{"compound": "amorphous In2O3 (a-In2O3)", "system": "O atom (neighbours In at 2.07 Å (which has 5 O), In at 2.17 Å (6 O), In at 2.24 Å (6 O); 2.66 Å from the defect) at an O vacancy (charge +2; the missing O was bonded to 4 In; nearest metals In at 2.1 Å, In at 2.2 Å, In at 2.3 Å, In at 2.7 Å and In at 3.5 Å)", "method": "LAK ΔSCF on r2SCAN geometries", "remark": "not checked against measurements; a learned potential made the glass; the structure isn't a minimum in HSE06; includes a lasting rearrangement of the glass; without the cell's charged background, about 0.2 eV higher per unit of positive charge", "core-level O 1s binding-energy shift (relative to its element's mean in the defect-free film) [eV]": 0.15}
{"compound": "Si", "system": "pair made of the oxygen interstitial and a substitutional selenium atom, charge 0, atom: O with 2 Si at 1.61 to 1.63 Å, part of the defect", "method": "PBEsol ΔSCF on r2SCAN geometries", "remark": "such values missed their lab check; one k-point can split like atoms by about 0.3 eV", "core-level O 1s binding-energy shift (relative to interstitial O at charge 0) [eV]": 0.33}